KH2PO3S (Cm) / r²SCAN / H–O nearest-neighbor distance: 1.02 angstrom / P–O nearest-neighbor distance: 1.53 angstrom / P–S nearest-neighbor distance: 1.97 angstrom / K–O nearest-neighbor distance: 2.81 angstrom
BaIn2As2O7 (R32) / r²SCAN / As–O nearest-neighbor distance: 1.78 angstrom / In–O nearest-neighbor distance: 1.96 angstrom / Ba–O nearest-neighbor distance: 2.76 angstrom
Ni2Co3 (P4/mmm, No. 123) / r²SCAN / distance between nearest cobalt atoms: 2.45 angstrom / distance between nearest nickel atoms: 2.45 angstrom
Tl2Cr2SnS6 (P-31m) / r²SCAN / Cr–S nearest-neighbor distance: 2.44 angstrom / Sn–S nearest-neighbor distance: 2.56 angstrom / Tl–S nearest-neighbor distance: 3.22 angstrom
Ga2Ag4Mg3 (C2/m, No. 12) / r²SCAN / Ag–Ga nearest-neighbor distance: 2.58 angstrom / Mg–Ag nearest-neighbor distance: 2.97 angstrom
Gd3Ag2Al7 (R-3m) / r²SCAN / Ag–Al nearest-neighbor distance: 2.68 angstrom / distance between nearest aluminum atoms: 2.72 angstrom / Gd–Al nearest-neighbor distance: 3.19 angstrom / Gd–Ag nearest-neighbor distance: 3.21 angstrom
Ag4MgCa2Sr (R-3m, No. 166) / r²SCAN / Mg–Ag nearest-neighbor distance: 2.79 angstrom / Ca–Ag nearest-neighbor distance: 3.01 angstrom / Sr–Ag nearest-neighbor distance: 3.31 angstrom
TiMo2Te6 (C2/m) / r2SCAN+rVV10 / Mo–Te nearest-neighbor distance: 2.68 angstrom / Ti–Te nearest-neighbor distance: 2.73 angstrom
Bi2Ti4N (I4/mmm, No. 139) / r²SCAN / Ti–N nearest-neighbor distance: 1.98 angstrom / Ti–Bi nearest-neighbor distance: 3.01 angstrom
CuN4O10 (P2_1/m, No. 11) / r2SCAN+rVV10 / N–O nearest-neighbor distance: 1.09 angstrom / Cu–O nearest-neighbor distance: 1.95 angstrom
TiSc6Se8 (Fm-3m, No. 225) / r²SCAN / Sc–Se nearest-neighbor distance: 2.71 angstrom / Ti–Se nearest-neighbor distance: 2.71 angstrom
PuCeSrN3 (P2_1/m, No. 11) / r²SCAN / Pu–N nearest-neighbor distance: 2.28 angstrom / Ce–N nearest-neighbor distance: 2.30 angstrom / Sr–N nearest-neighbor distance: 2.79 angstrom